First-principles data

RPBE on r2SCAN geometries gives Be on Al's site in PtAl2 [Fm-3m] (rich limits set by the pure elements or spontaneous vacancies, ignoring other compounds) (remark: not checked against measurements) a Be impurity formation energy in the Pt-rich limit, referenced to bulk Be of -0.16 eV and a Be impurity formation energy in the Al-rich limit, referenced to bulk Be of 1.16 eV. PBEsol on r2SCAN geometries predicts that an added V atom in a-Ti₃₈B₂₅N₃₇ (optimized from starting points in the largest free-volume pockets, avg. over sites) (remark: not checked against measurements; a learned potential made the glass; the glass settled further at some sites) has an E_sol (ref. bulk V) of -0.99 eV. r²SCAN gives an added Pt atom in a-Ti₄₂Si₈N₅₀ (optimized from starting points in the largest free-volume pockets, avg. over sites) (remark: not checked against measurements; a learned potential made the glass; the glass settled further at some sites) an E_sol (ref. bulk Pt) of -0.66 eV. r²SCAN predicts that a sodium substitutional on silicon in Ni₂Si (dinickel silicide) [Pnma] (remark: not checked against measurements) has a solution energy of Na relative to bulk Na and bulk Si of 3.07 eV.